crystal, system, theory, remark, result
non-crystalline Al2O3 layer over a non-crystalline InGa3Zn2O8 underlayer, "O vacancy with added S (charge +2; 1.4 Å into the amorphous InGa3Zn2O8 from the interface; nearest its centre are S at 0.0 Å, O at 1.7 Å and Al at 2.3 Å) in a stack", PBEsol on HSE06 geometries, atoms' shifts narrowly missed their lab check; one small model of the interface; includes a wider rearrangement of the stack; an unsure alignment; atoms move off their sites, "defect-induced initial-state Zn 2p core-level shift for one atom 3.3 Å from the defect center 0.38 eV; initial-state O 1s BE shift due to the defect for the atom with the lower of 2 distinct values 3.4 Å from its center 0.16 eV; defect-induced ΔE_B(O 1s) (initial state, one atom 3.4 Å from the defect center, higher of 2 distinct values there) 0.45 eV; defect-induced initial-state O 1s core-level shift for one atom 3.5 Å from the defect center 0.32 eV"
reaction Ni(acac)2* → Ni(CH3C(O)CHC(CH2)O)(acac)* + H* on Ni/Si-terminated NiSi(111) precovered with 3.9 I per nm², "1.54 nm² cell, acac: acetylacetonate", r2SCAN+rVV10//rev-vdW-DF2, the same calculation in rev-vdW-DF2 missed its lab check on clean surfaces' barriers, forward activation barrier from the adsorbed reactant 1.56 eV; TS energy vs. gas-phase reactant -0.77 eV
α-cristobalite SiO2(101) slab bearing 4.9 single silanols (≡Si-OH) per square nanometer of surface, "gain peak (mostly the O-H stretch of hydrogen-bonded OH bonded to Si) in the infrared difference spectrum (after less before, reacting groups only, field normal to the surface, 20 cm-1 line width) of the step Hf-O-H* + SiH(NMe2)3 → Hf-O-SiH(NMe2)2* + HNMe2 (earlier: HfCl4 binds at O-H and loses Cl as HCl, then H2O replaces the grafted group's Cl with OH, releasing HCl (three times)), 1.6 nm² per periodic cell", r2SCAN+rVV10, such values missed their lab check in r2SCAN+rVV10; the product may have lower forms, ν̃_harm 3211 cm^-1
"Si(111), with one H on each top Si atom, after 5.2 exchanges per nm² of H for Cl", "one impact of a neutral 25 eV Ar atom, incident along the normal, on a line that passes 1.16 Å from Cl 2.0 Å above the top and 1.16 Å from Si 0.1 Å below the top, slab at 0 K", r2SCAN molecular dynamics, "not checked against measurements; one trajectory, not a mean", outgoing kinetic energy of the scattered argon projectile 2.02 eV; ratio of outgoing to incoming kinetic energy for scattered argon 8.1 %; kinetic energy of the Cl ejected from the front 1.22 eV; exit angle of the Cl ejected from the front (from the normal) 25 degrees; exit angle of the scattered Ar from the surface normal 27 degrees; angle between the incident and final velocities of the scattered Ar 153 degrees